First-principles data

Ba3Pt7Pd2 (C2/m), neutral Vac_Pt (7-fold site), 36-atom supercell, elemental reference states | DFT-HSE06 (remark: doubtful: it includes the strain energy of another functional's geometry) | defect formation enthalpy ΔHf: 1.77 eV
MgZr6N (P-1), neutral Zr vacancy (14-fold site), 24-atom cell, from the pure elements | DFT-r2SCAN | defect formation enthalpy ΔHf: 2.89 eV
ordered Y4Ge2.5Sn0.5 (I-4), neutral Sn_Ge (site 1 of 2), 28-atom supercell, elemental reference states | DFT-HSE06 (remark: doubtful: it includes the strain energy of another functional's geometry) | defect formation enthalpy ΔHf: 0.42 eV
Sr2ScPd7P3 (I-4m2), neutral Vac_P (5-fold site), 26-atom supercell, elemental reference states | DFT-PBEsol | defect formation enthalpy ΔHf: 2.71 eV
In2Al2AsSb3 (P1), neutral As interstitial, 32-atom cell, from the pure elements | DFT (LDA) (remark: doubtful: it includes the strain energy of another functional's geometry) | defect formation enthalpy ΔHf: 1.58 eV
NaAgF2 (P6_3/mmc), neutral Vac_Ag, 32-atom supercell, elemental reference states | DFT-r2SCAN (remark: doubtful: it includes the strain energy of another functional's geometry) | defect formation enthalpy ΔHf: 1.29 eV
Hf3Si2 (P4/mbm), neutral Vac_Hf (6-fold site), in the hafnium-rich limit, using a cell of 30 atoms | DFT (LDA) (remark: doubtful: it includes the strain energy of another functional's geometry) | defect formation enthalpy ΔHf: 4.19 eV
Y8P3S4 (C2/m), neutral Y vacancy (next to 2 P and 3 S), 30-atom cell, from the pure elements | LAK (remark: doubtful: it includes the strain energy of another functional's geometry) | defect formation enthalpy ΔHf: 2.16 eV
RbCrSnSe4 (Pm), neutral Vac_Se (site 3 of 4), 28-atom supercell, elemental reference states | DFT-r2SCAN | defect formation enthalpy ΔHf: 2.34 eV
Ba2SrZn2Ga2 (R-3m), neutral Vac_Ba, 28-atom supercell, elemental reference states | MS1 (remark: doubtful: it includes the strain energy of another functional's geometry) | defect formation enthalpy ΔHf: 1.85 eV
Pd2Au8Al (P-1), neutral Vac_Au (site 4 of 4), 33-atom supercell, elemental reference states | rev-vdW-DF2 (remark: doubtful: it includes the strain energy of another functional's geometry) | defect formation enthalpy ΔHf: 0.55 eV
MgZnSSe (P63mc), neutral S vacancy, 32-atom cell, from the pure elements | DFT-r2SCAN | defect formation enthalpy ΔHf: 4.34 eV
Hf3VCN3 (Amm2), neutral Va_N (next to 4 Hf and 2 V), 32-atom supercell, elemental reference states | DFT-r2SCAN | defect formation enthalpy ΔHf: 2.89 eV
Sr3FeCu2O9 (P-3), neutral Vac_Sr (site 2 of 2), 45-atom supercell, elemental reference states | DFT-r2SCAN | defect formation enthalpy ΔHf: 9.96 eV
W2Mo2S5Te3 (Pm), neutral W-on-Mo antisite (next to 4 S and 2 Te), 24-atom cell, from the pure elements | DFT-r2SCAN (remark: doubtful: it includes the strain energy of another functional's geometry) | defect formation enthalpy ΔHf: 0.38 eV
Ca2Pt3Zn (R-3m), neutral N_i, 24-atom supercell, elemental reference states | DFT-HSE06 (remark: doubtful: it includes the strain energy of another functional's geometry) | defect formation enthalpy ΔHf: 2.25 eV
HfZr2Cu (P4/mmm), neutral Zr_i, 32-atom supercell, elemental reference states | DFT-r2SCAN | defect formation enthalpy ΔHf: 3.56 eV
MnRuCoGa (F-43m), neutral Co_Mn, 32-atom supercell, elemental reference states | DFT-PBEsol | defect formation enthalpy ΔHf: 0.79 eV
Co8Pt (I4/mmm), neutral Vac_Co (next to 11 Co and 1 Pt), in the platinum-rich limit, using a cell of 27 atoms | DFT-r2SCAN | defect formation enthalpy ΔHf: 1.66 eV
LaTiO3 (R-3c), neutral He interstitial, 30-atom cell, from the pure elements | BEEF-vdW (remark: doubtful: it includes the strain energy of another functional's geometry) | defect formation enthalpy ΔHf: 2.41 eV
MnPd3Ga2 (P4/mmm), neutral Ga_Mn, 24-atom supercell, elemental reference states | PET-OMat-S (machine-learned potential) (remark: doubtful: it relaxed to a cell whose proportions differ from the given one's by over 8%) | defect formation enthalpy ΔHf: -0.66 eV
Pt5Ag3 (Cm), neutral O_i, in the platinum-rich limit, using a cell of 32 atoms | DFT-HSE06 (remark: doubtful: it includes the strain energy of another functional's geometry) | defect formation enthalpy ΔHf: 1.43 eV
MgSc2Pt2 (P4/mbm), neutral Vac_Sc, 30-atom supercell, elemental reference states | optPBE-vdW (remark: doubtful: it includes the strain energy of another functional's geometry) | defect formation enthalpy ΔHf: 2.86 eV
MgWRh6 (P4/mmm), neutral Vac_Rh (site 1 of 2), 32-atom supercell, elemental reference states | MACE-MPA-0 (machine-learned potential) | defect formation enthalpy ΔHf: 2.16 eV